LDA gives Li2AlGaI8 (C2, monoclinic) (remark: doubtful: it includes the strain energy of another functional's geometry) a formation energy of -1.10 eV/atom.
rev-vdW-DF2 gives NbTiMo2Si4 (Pm) (remark: doubtful: it includes the strain energy of another functional's geometry) a formation energy of -0.39 eV/atom.
PBEsol+D3(BJ) gives CsAlC2S3O3 (P1, triclinic) a formation energy of -1.21 eV/atom.
rev-vdW-DF2 gives Ti2B (R3m) (remark: doubtful: it includes the strain energy of another functional's geometry) a formation energy of -0.50 eV/atom.
HSE06 predicts that Cs2HgCl (Cmcm, orthorhombic) has a formation energy of -1.12 eV/atom.
r2SCAN gives Zr8AlIn (P4/m, tetragonal) a formation energy of -0.20 eV/atom.
PBEsol predicts that stannite Cu2MnGeSe4 has a formation energy of -0.24 eV/atom.
HSE06 gives TaZr2CN2 (Imm2) a formation energy of -1.39 eV/atom.
MACE-MPA-0 (machine-learned potential) gives LaCuGaAl2 (Imm2, orthorhombic) a formation energy of -0.50 eV/atom.
MS1 predicts that La2NiCu (Amm2, orthorhombic) has a formation energy of -0.22 eV/atom.
PBEsol gives RbCdPO4 (I-4, tetragonal) a formation energy of -2.02 eV/atom.
SevenNet-0+D3(BJ) (machine-learned potential) predicts that AuInTe2 (P1, triclinic) has a formation energy of -0.20 eV/atom.
PBEsol predicts that GeHfO4 (P2_1/c, monoclinic) has a formation energy of -2.56 eV/atom.
HSE06 gives Sn3Hg2PbS6 (P-31m, trigonal) a formation energy of -0.25 eV/atom.
r2SCAN gives InGa5AlP7 (R3m, rhombohedral) a formation energy of -0.52 eV/atom.
optB88-vdW predicts that TiWCoCu (Pmmm, orthorhombic) has a formation energy of 0.02 eV/atom.
r2SCAN gives magnesium nitride (R-3c, rhombohedral) a formation energy of -0.86 eV/atom. When Mg3N2 (Ia-3) is measured, the formation enthalpy is -461.2 kJ/mol (298 K).
SevenNet-0+D3(BJ) (machine-learned potential) predicts that Mg2Zr3TiO10 (Cm, monoclinic) has a formation energy of -3.17 eV/atom.
r2SCAN predicts that Cs3KH3Br (Pmmm, orthorhombic) has a formation energy of -0.67 eV/atom.
PET-OMAD-S (machine-learned potential) predicts that HfSn2 (I4/mmm) has a formation energy of -0.26 eV/atom.
PBEsol gives ZrZn2Ga (Fm-3m) a formation energy of -0.06 eV/atom.
PBEsol gives Ga8As5Sb3 (R3m, rhombohedral) a formation energy of -0.21 eV/atom.
WC predicts that MgZrO3 (R-3) has a formation energy of -3.22 eV/atom.
LDA gives copper metasilicate (Pmma, orthorhombic) (remark: not the ground state; doubtful: it includes the strain energy of another functional's geometry) a formation energy of -2.01 eV/atom.